(3-aminopropyl)triethoxysilane adsorbed on amorphous SiO2 with 4.1 Si-CH3 per nm², coverage 0.69 per nm², intact; r²SCAN+rVV10 (remark: one small patch, and a learned potential made the glass); minimum H-bond length, adsorbate N-H···O (H···acceptor distance): 2.21 angstrom